Calculated properties

| formula | system | functional | remark | shortest C–H bond [Å] | max. C-H bond distance [Å] | height h above the top non-H atom of the adsorbate-free slab [Å] |
|---|---|---|---|---|---|---|
| alpha-quartz SiO2(0001) bearing 9.7 geminal silanol groups per square nanometer | C atom (in C12H31N4W; bonded to 3 H and N; C-N 1.45 Å; one of 2 alike) of reacted W(NtBu)2(NMe2)2 (turned into C12H31N4W (with H from the slab, on O)), surface coverage 0.70 nm⁻² | r2SCAN+rVV10 | other products may be lower | 1.09 | 1.10 | 2.8 |
| clean Ru(0001) | C atom (in C5H7CuO2; bonded to 3 H and C; C-C 1.51 Å) of the adsorbed product of the step Cu(acac)2 → Cu(acac)* + acac*, surface coverage 0.99 nm⁻² | r2SCAN+rVV10 | the product may have lower forms | 1.09 | 1.13 | 2.6 |
| bare Mo(110) | C atom (bonded to 3 H and C; C-C 1.50 Å) of intact adsorbed acetone, coverage 0.89 per nm² | r2SCAN+rVV10 | - | 1.09 | 1.11 | 2.8 |